Calculated properties

| Formula | Space group | Case | Theory | Result |
|---|---|---|---|---|
| Cu2CdGeSeS3 | Cm, no. 8 | positive charge carriers (holes) | HSE06 + SOC | Seebeck coefficient S at T = 600 K and doping concentration 1e+18 cm⁻³ 669 uV/K; Seebeck coefficient S at T = 600 K and doping concentration 1e+19 cm⁻³ 471 uV/K; Seebeck coefficient S at T = 600 K and doping concentration 1e+20 cm⁻³ 280 uV/K; Seebeck coefficient S at T = 600 K and doping concentration 1e+21 cm⁻³ 121 uV/K |
| PbFCl-type lanthanum fluorosulfide | - | positive charge carriers (holes) | r2SCAN + SOC | Seebeck coefficient S at T = 600 K and doping concentration 1e+18 cm⁻³ 695 uV/K; Seebeck coefficient S at T = 600 K and doping concentration 1e+19 cm⁻³ 498 uV/K; Seebeck coefficient S at T = 600 K and doping concentration 1e+20 cm⁻³ 305 uV/K; Seebeck coefficient S at T = 600 K and doping concentration 1e+21 cm⁻³ 145 uV/K |
| BiMg2GaO6 | R3, no. 146 | CB electrons | r2SCAN + SOC | Seebeck coefficient S at T = 600 K and doping concentration 1e+18 cm⁻³ -461 uV/K; Seebeck coefficient S at T = 600 K and doping concentration 1e+19 cm⁻³ -267 uV/K; Seebeck coefficient S at T = 600 K and doping concentration 1e+20 cm⁻³ -105 uV/K |
| Ba2OsH6 | Fm-3m | holes | HSE06 + SOC | Seebeck coefficient S at T = 600 K and doping concentration 1e+18 cm⁻³ 740 uV/K; Seebeck coefficient S at T = 600 K and doping concentration 1e+19 cm⁻³ 541 uV/K; Seebeck coefficient S at T = 600 K and doping concentration 1e+20 cm⁻³ 344 uV/K; Seebeck coefficient S at T = 600 K and doping concentration 1e+21 cm⁻³ 152 uV/K |